Calculated properties

We ran r²SCAN on Ti3VO6 (R3) and found that its bulk modulus B_0 is 220 GPa. We ran r²SCAN on monoclinic VReSi4 (C2/m, no. 12) and found that its bulk modulus B_0 is 222 GPa. When monoclinic Ga2AlP3 (Cc, no. 9) is calculated with r²SCAN, the bulk modulus B_0 is 89 GPa. We ran r²SCAN+rVV10 on orthorhombic Ac3Pb4 (Cmcm, no. 63) and found that its bulk modulus B_0 is 51 GPa. We ran r²SCAN on Hf2V3Re (P63/mmc) and found that its bulk modulus B_0 is 188 GPa. We ran r²SCAN+rVV10 on Li6Ca2Rh6As7 (P-6) and found that its bulk modulus B_0 is 102 GPa. When La7Ni16 (I-42m) is calculated with GGA-PBEsol, the bulk modulus B_0 is 112 GPa. We ran r²SCAN+rVV10 on NbNi4Cu4InGa6 (P-43m) and found that its bulk modulus B_0 is 153 GPa. When tetragonal yttrium oxide fluoride (P4/nmm, no. 129) is calculated with r²SCAN, the bulk modulus B_0 is 136 GPa. When Hf4Mo4Re3Cu (P3m1) is calculated with r²SCAN, the bulk modulus B_0 is 221 GPa. When trigonal Ni4Ta2O9 (P-3c1, no. 165) is calculated with r²SCAN+U, the bulk modulus B_0 is 192 GPa. We ran r²SCAN+U on orthorhombic yttrium tungstate (Pbcn, no. 60) and found that its bulk modulus B_0 is 35 GPa. When orthorhombic ThW2SiC (Cmcm, no. 63) is calculated with r²SCAN, the bulk modulus B_0 is 210 GPa. We ran r²SCAN on orthorhombic Sc2B3C (Pmma, no. 51) and found that its bulk modulus B_0 is 214 GPa. We ran r²SCAN on monoclinic Pd2GaSb (P21/c, no. 14) and found that its bulk modulus B_0 is 116 GPa. We ran r²SCAN+U on tetragonal Ba16LaCu7TaTe7O48 (P4/mmm, no. 123) and found that its bulk modulus B_0 is 121 GPa.